Simulation summary

Formula & Space group & System & lab value & Method & Result \\
\hline
NbMoN & P4/nmm & - & - & PBEsol+DMFT & largest persistent d-electron local moment in the paramagnet 0.069 Bohr magnetons; largest instantaneous d-shell magnetic moment 1.725 Bohr magnetons; m*/m_band 1.097 \\
monoclinic Bi2Ga2Fr2O & C2/m, No. 12 & - & - & HSE06 hybrid DFT & calculated lowest direct band-gap energy E_dir 0.612 eV \\
β-cristobalite silicon(IV) oxide & I-42d, No. 122 & +2% uniaxial strain along [100] & unstrained SiO2 (hexagonal): density 2650 kg/m³ (298 K); unstrained SiO2 (β-cristobalite, I-42d): a = 5.07, c = 7.17 Å & HSE06 hybrid DFT & unit cell dimension c 7.293 angstrom; density 2.095 g/cm3; ⟨dNN⟩ 1.608 angstrom; smallest first-neighbour distance of oxygen 1.607 angstrom; first-shell O bond distance (max.) 1.610 angstrom \\
tetragonal IrMo2Si3 & P4/mmm, No. 123 & +3% biaxial strain in the (110) plane & - & DFT (PBEsol) & volume 14 Å^3/atom \\
vacancy-ordered double perovskite cesium hexaiodotitanate & - & - & - & r2SCAN meta-GGA & volume 44 Å^3/atom \\
cubic CuNbTi2 & Fm-3m, No. 225 & on the lattice of Ti2NbPd & - & OFR2 & DOS near EF (about ±0.2 eV) 0.959 states/eV per atom; mean carrier speed at the Fermi energy 2.628 10⁵ m/s \\
rhombohedral Bi2AuK4Rb & R-3m, No. 166 & - & - & r2SCAN meta-GGA & density 4.526 g/cm3; ⟨dNN⟩ 3.301 angstrom; unit-cell edge length a 6.059 angstrom; unit cell dimension c 29.66 angstrom; first-shell ⟨d⟩ at the Bi site 2.732 angstrom \\
monoclinic Ca4Sr2P3At3 & C2/m, No. 12 & - & - & r2SCAN meta-GGA & mean nearest-neighbour (NN) distance of strontium for a coordination number of 3 3.015 angstrom; mean nearest-neighbour (NN) distance of calcium for a coordination number of 3 2.877 angstrom \\